amorphous In-Zn mixed oxide with a molar In-to-Zn ratio of 1:5, Zn atom (bonded to 4 O; to 5 O without the defect; 2.28 Å from the defect) at an O vacancy (charge 0; the missing O was bonded to 3 In and 2 Zn; nearest metals In at 1.5 Å, Zn at 2.2 Å, Zn at 2.3 Å, In at 2.6 Å and In at 2.6 Å) / r²SCAN (remark: not checked against measurements; a learned potential made the glass; with the core hole its sign may differ) / Zn 1s binding energy shift in the initial-state approximation, relative to the Zn mean in the pristine film 0.04 eV / ΔEB(Zn 1s, initial state) with respect to the same site in the defect-free cell 0.54 eV
isolated Li⁰–Pt⁰ atom pair, lowest electronic state found, classical scattering by the repulsive part of the potential, by centre-of-mass energy / scalar-relativistic CCSD(T) (remark: not checked against measurements) / elastic momentum-transfer cross section Qm at 100 eV 2.08 Å² / elastic momentum-transfer cross section Qm at 300 eV 1.15 Å² / elastic momentum-transfer cross section Qm at 1000 eV 0.532 Å² / elastic momentum-transfer cross section Qm at 3000 eV 0.227 Å²
4H-silicon carbide, substitutional Ga on the C site (Ga(C)), 4H polytype, hexagonal (h) C site, charge +2, 3 unpaired electrons, no free-carrier scattering, 1e20 defects/cm³, averaged over directions / HSE06 (partly with r2SCAN force constants) + T-matrix and Boltzmann transport (remark: the same calculation in r2SCAN missed its lab check on dopants that give free carriers; the defect's scattering is probably a little low; leaves out scattering by the defect's spin or reorientation; from a small supercell, whose images affect the defect strongly) / lattice thermal conductivity at 300 K with a boundary scattering length of 20 nm 24.5 W/m-K / lattice thermal conductivity at 300 K with a boundary scattering length of 100 nm 50.9 W/m-K / lattice thermal conductivity at 300 K with a boundary scattering length of 1000 nm 84.8 W/m-K
asymmetric 61.9° grain boundary (1 -5 5)/(-7 -1 1) (Σ17) in CsCl-type NiAl / r2SCAN + Landauer transport (remark: this method missed its lab check on pure metals' clean boundaries) / AR 0.752 fΩ m² / R̄ (incident from (1 -5 5) grain) 44.5 % / R̄ (incident from (-7 -1 1) grain) 41.8 % / Landauer conductance divided by cross-sectional area 0.5744 ×10¹⁵ S/m²
CO* adlayer on Sc–Si-terminated ScSi(010) (axis lengths c < a < b), 1.16 nm² cell / rev-vdW-DF2 (remark: not checked against measurements) / average adsorption energy per adsorbate at a coverage of 0.9 nm⁻² (negative if bound) -1.67 eV / average adsorption energy per adsorbate at a coverage of 3.4 nm⁻² (negative if bound) -1.69 eV / average adsorption energy per adsorbate at a coverage of 4.3 nm⁻² (negative if bound) -1.53 eV / average adsorption energy per adsorbate at a coverage of 5.2 nm⁻² (negative if bound) -1.43 eV / average adsorption energy per adsorbate at a coverage of 6.9 nm⁻² (negative if bound) -1.30 eV / average adsorption energy per adsorbate at a coverage of 8.6 nm⁻² (negative if bound) -1.18 eV
aqueous cleavage of the Si-F bond of Si(OH)3-F by water (helped by NH4⁺), 3 further explicit waters, etchant at 1 mol/L, associative path / LC-ωPBE-D3(BJ)/SMD//B3LYP-D4 (remark: this method missed its lab check; the change with temperature is unreliable) / log₁₀(k_TST/s⁻¹) per bond (80 °C, [etchant] = 1 M) 0.1
aqueous conversion of [Ga(OH)3(H2O)2] (trigonal bipyramidal, singlet) to [Ga(OH)3(H2O)] (tetrahedral, singlet), balanced by liquid water / LC-ωPBE-D3(BJ)/SMD//B3LYP-D4 with no outer waters (remark: not checked against measurements) / ΔG⦵ at 25 °C -14.0 kJ/mol
gaseous ZrF4(thf), name: tetrafluoro(tetrahydrofuran)zirconium / binary-encounter-Bethe (BEB) theory on Hartree-Fock orbitals with an ωB97M-V threshold (remark: not checked against measurements; Hartree-Fock's electronic state may differ from DFT's) / electron-impact total ionization cross section (TICS) at 100 eV 17.0 Å² / electron-impact total ionization cross section (TICS) at 200 eV 14.9 Å² / electron-impact total ionization cross section (TICS) at 500 eV 9.52 Å² / electron-impact total ionization cross section (TICS) at 1000 eV 5.97 Å²
polar o-Hf0.5Zr0.5O2 with 6.25% of the cations replaced by Y and 1.56% of the O sites left vacant as compensation, (111) film at +3% biaxial strain, one quasi-random Hf15Zr15Y2O63 cell, single domain, axis 1 the long one and 3 along the polarization as counted from fluorite / r2SCAN+rVV10 (remark: not checked against measurements) / elastic stiffness constant C44 73 GPa / elastic stiffness constant C55 30 GPa / elastic stiffness constant C66 76 GPa
La2Ni2In (Pbam), r2SCAN structure, axes c < a < b / HSE06 + Boltzmann transport with a constant mean free path (remark: the same calculation in r2SCAN missed its lab check; so anisotropic that a polycrystal's value can lie far from the mean) / ordinary Hall coefficient for B ∥ a and ωcτ ≪ 1 at 295 K (RH < 0 for electrons) 2.52 ×10⁻¹⁰ m³/C / ordinary RH (B ∥ b, B → 0, 295 K) -0.216 ×10⁻¹⁰ m³/C / 295 K low-field ordinary Hall coefficient (B along c, electrons negative, holes positive) -5.68 ×10⁻¹⁰ m³/C / directionally averaged low-field Hall coefficient R0 at T = 295 K -1.12 ×10⁻¹⁰ m³/C
isolated Sr⁰–Cd⁰ atom pair, lowest electronic state found, relative to the separate atoms / scalar-relativistic ωB97M-V (remark: not checked against measurements) / E_int at R = 0.3 Å 10805.9 eV / E_int at R = 0.35 Å 7382.7 eV / E_int at R = 0.4 Å 5192.6 eV / E_int at R = 0.45 Å 3660.0 eV / E_int at R = 0.5 Å 2661.5 eV / E_int at R = 0.6 Å 1523.7 eV
low-density amorphous InGaZnO4 (5.53 g/cm³), O atom (of a hydroxyl; neighbours In at 2.19 Å (which has 5 O), In at 2.30 Å (6 O); H at 0.970 Å; 0.97 Å from the defect) at interstitial H (charge -1; as a hydroxyl; nearest metals In at 2.5 Å, In at 2.7 Å, Ga at 2.9 Å, In at 3.0 Å and Ga at 3.0 Å) / LAK ΔSCF on r2SCAN geometries (remark: a learned potential made the glass; it may ionize in a larger cell; metals trap two of the electrons, and in HSE06 such forms are almost never as stable as charge +1; without the cell's charged background, about 0.2 eV higher per unit of positive charge) / ΔBE(O 1s) relative to the O mean in the defect-free film 0.71 eV